When the reaction Si-N + HF → Si-F + H-N of one molecule with one Si-N bond in amorphous Hf2Si2O5N2 network (one site selected as typical, initial bond length 1.7 Å, attacked Si linked to 2 O and 2 N, leaving-group N to 3 Si at 122° and 123° to the bond being broken) is calculated with r2SCAN on r2SCAN+rVV10 geometries (remark: not checked against measurements; a learned potential made the glass; other bonds change too; the search is unsure in glasses with a metal), the energy of the molecule beside the bond before it reacts (relative to the free gas and the empty glass) is -0.71 eV.
We ran r2SCAN+rVV10 on the reconstructed clean β-Ga2O3(010) surface after adsorption of 15.3 HCl molecules per nm² (1.37 nm² slab cell) (remark: a rebuilt layer, which a real surface needn't reach) and found that its mean Bader charge before the modification (surface Ga bonded to 1 Cl of the added atoms) is 1.97 e, its mean Bader charge after the modification (surface Ga bonded to 1 Cl of the added atoms) is 1.96 e, its mean length of the intact back bonds to O before the modification (surface Ga bonded to 1 Cl of the added atoms) is 1.922 Å and its mean length of the intact back bonds to O after the modification (surface Ga bonded to 1 Cl of the added atoms) is 1.959 Å.
When a C atom (bonded to 2 H, C and P) of intact adsorbed BuPO3H2 on (-111)-oriented monoclinic HfO2 after surface hydroxylation (2.3 × 10¹⁴ terminal and 2.3 × 10¹⁴ bridging OH groups/cm²) (adsorbed at an areal density of 0.76/nm²) is calculated with r2SCAN ΔSCF on r2SCAN+rVV10 geometries (remark: not checked against measurements; at best metastable, as a reacted form is lower), the core-level C 1s binding-energy shift (relative to C bonded to 2 H, C and P in gaseous BuPO3H2) is -0.65 eV, the initial-state part of the C 1s shift (relative to C bonded to 2 H, C and P in gaseous BuPO3H2) is 0.26 eV and the final-state (screening) part of the C 1s shift (relative to C bonded to 2 H, C and P in gaseous BuPO3H2) is -0.91 eV.
We ran rev-vdW-DF2//r2SCAN+rVV10 on ZrCl4 on OH/H-terminated Ge(100)-(2×1), one of each per dimer, with the OH groups all on one side of the dimer row (adsorbed without dissociation, 0.78/nm²) (remark: not checked against measurements; at best metastable, as a reacted form is lower in r2SCAN+rVV10) and found that its adsorption energy (negative if bound) is -1.40 eV.
We ran r2SCAN with semicore states on an O atom (bonded to 3 In at 2.07 to 2.23 Å) in In-Ga-Zn oxide (amorphous, 4:1:1 metal atomic ratio) (pristine, quenched model 2) (remark: such values missed their lab check; a learned potential made the glass) and found that its quadrupole coupling C_Q of ¹⁷O is 4.89 MHz.
When the H-transfer step from adsorbed CNH to the Ru(10-11) surface, CNH* → CN* + H* is calculated with harmonic transition-state theory on optB88-vdW//rev-vdW-DF2 (remark: the same calculation in rev-vdW-DF2 missed its lab check on barriers), the log10 of the forward rate constant in s⁻¹ (200 °C) is 6.4, the log10 of the forward rate constant in s⁻¹ (300 °C) is 7.6, the log10 of the forward rate constant in s⁻¹ (400 °C) is 8.5 and the log10 of the backward rate constant in s⁻¹ (300 °C, per site at unit coverages) is 4.1.
We ran r2SCAN meta-GGA on an O vacancy with added 2 H near the interface of amorphous Al2O3 on β-Ga2O3(-201) (1.1 Å into the β-Ga2O3 from interface 1) (remark: one site in one model; the passivant doesn't stay bonded at the defect; includes a wider rearrangement of the stack; the same calculation in HSE06 missed its lab check) and found that its transition level above valence band of β-Ga2O3 (+4/+2) is 1.55 eV.
When the aqueous cleavage of the Si-O bond of SiH(SiH3)2-OH (a cluster model of silicon) by H3PO4 (3 further explicit waters, etchant at 1 mol/L, direct path with no adduct) is calculated with r2SCAN-D4/SMD//B3LYP-D4 (remark: this method missed its lab check), the Gibbs energy barrier at 25 °C (largest rise from the reactants or any minimum reached first) is 57.2 kJ/mol and the log10 of the Eyring rate per bond in s⁻¹ (25 °C, 1 mol/L of etchant) is 2.8.